{"formula": "Nb(110) in contact with LiNbO₃(11−20)", "xc": "r2SCAN+rVV10", "spacing [Å]": 1.30}